compound, space group, case, functional, minimum optical phonon frequency ω_min at the Γ point (imaginary modes negative) [cm⁻¹]
1T-TaSe2, "P-3m1, no. 164", -4.5% biaxial strain parallel to (0001), LDA, 159.2
body-centered tetragonal ZnO, -, -, revPBE+D3(BJ), 37.16
In2O3, "P-3m1, no. 164", -, GGA-PBE, 89.56
ordered Cs0.5Li0.5TaO3, "R3m, no. 160", -, MACE-MPA-0 (machine-learned potential), 102.2